r²SCAN predicts that Mg6PtZn (space group I4/mmm, No. 139) has an optical reflectivity R at 450 nm of 80 %, an optical reflectivity R at 550 nm of 82 %, an optical reflectivity R at 633 nm of 82 % and an optical reflectivity R at 650 nm of 82 %.
r²SCAN gives Co3Sn2 (space group R-3m) a Co-projected spin moment magnitude from a calculation with spin-orbit coupling of 1.58 μ_B and a net spin magnetic moment including spin–orbit interaction of 4.48 μB per formula unit.
r²SCAN gives Hf2ON2 (space group P1, No. 1) an electron effective mass at 19° from the b axis of 0.63 mₑ, an electron effective mass along an axis tilted 18 degrees from [011] of 0.66 mₑ and an electron effective mass m* along a direction tilted 7° from the reciprocal axis a* of 0.74 mₑ.
r²SCAN shifted to the HSE06 gap gives NaLi2IrCl6 (space group R3, No. 146) a refractive index in the long-wavelength limit of 1.86, a high-frequency dielectric constant of 3.45, a n(589 nm) of 1.90, a long-wavelength Δn of 0.006, a Δn at 589 nm of 0.008 and a ν_d of 27.
r²SCAN predicts that Cs2In3 (space group I4/mmm, No. 139) has an optical reflectivity R at 450 nm of 54 %, an optical reflectivity R at 550 nm of 57 %, an optical reflectivity R at 633 nm of 53 % and an optical reflectivity R at 650 nm of 53 %.
r²SCAN+rVV10 shifted to the HSE06 gap gives Cs2NbI2Br4 (space group I4/mmm, No. 139) an index of refraction at 589 nm for light polarized perpendicular to the c-axis of 2.01 and a RI at 589 nm (along c) of 2.00.
r²SCAN shifted to the HSE06 gap predicts that PbAs2O6 (space group P6_3/mcm, No. 193) has a refractive index in the long-wavelength limit of 1.99, a high-frequency dielectric constant of 3.98, a n(589 nm) of 2.04, a long-wavelength Δn of 0.024, a Δn at 589 nm of 0.030 and a ν_d of 32. As measured, PbAs2O6 (P-31m) has a refractive index of 2.2 (mean index, visible light).
r²SCAN predicts that YScRuIr (space group F-43m, No. 216) has a real part of the dielectric function at 633 nm of -4.4 and an ε″(633 nm) of 11.
r²SCAN gives LaIrIn5 (space group P4/mmm, No. 123) a volume-specific absorption cross-section σ_abs/V of a small sphere in H₂O (400–700 nm) of 16 μm²/μm³ and a volume-specific absorption cross-section σ_abs/V of a small sphere in H₂O (700–1350 nm) of 5.4 μm²/μm³.
r²SCAN predicts that the Mössbauer signal from 99Ru nuclei in RuRhPdPt (space group P4mm, No. 99) has a δ_IS (Ru, rel. to Ru metal) of -0.11 mm/s, a Ru quadrupole interaction eQV_zz of -0.12 mm/s, an electric field gradient (EFG) V_zz at ruthenium nuclei of -1.56 ×10²¹ V/m² and an EFG asymmetry parameter η at the Ru site of 0.00.
r²SCAN+rVV10 gives Rb2KAs2Cl9 (space group P321, No. 150) an electron effective mass m* of 0.55 mₑ.
r²SCAN + SOC gives Cs2SrCl4 (space group Pbam, No. 55) a VB spin splitting of 0.00 meV, a valence-band spin-splitting constant of 0.00 eV Å, a CB spin splitting of 0.00 meV and a spin-splitting parameter α of the conduction band of 0.00 eV Å.